Calculated properties

According to r²SCAN, BiF6KLi in P-31c has a mn* parallel to the (001) plane of 1.5 m_0 and a me* along c of 2.9 m_0.

At the r²SCAN level, LaYNi2Al4 in Amm2 shows an unscreened free-electron (Drude) plasma energy of 3.58 eV, a minimum unscreened plasma energy over polarizations of 2.82 eV, an energy of the lowest-lying plasmon of 14.13 eV, a −Re(ε)/Im(ε) at a wavelength of 633 nm of 0.02, an opaque-surface solar absorptance α_sol of 44 % and a luminous transmittance of a 10 nm thick film of 25 %.

At the r²SCAN level, MgRh2Sb in P4/mmm shows a calculated Eg (with SOC) of 0.00 eV.

According to HSE, RbBeP in Pnma has a calculated band gap Eg of 2.8 eV.